surface step CH2CHCHCH* + O* → CH2CHCHC* + OH* on the (10-11) face of ruthenium / harmonic transition-state theory on RPBE//rev-vdW-DF2 / log10 of the forward rate coefficient in s⁻¹ per surface site at 200 °C, for unit coverages of the reactants: 3.0 / log10 of the forward rate coefficient in s⁻¹ per surface site at 300 °C, for unit coverages of the reactants: 4.8 / log10 of the forward rate coefficient in s⁻¹ per surface site at 400 °C, for unit coverages of the reactants: 6.1 / log10 of the site-normalized backward rate constant in s⁻¹ at unit coverages, 300 °C: 4.6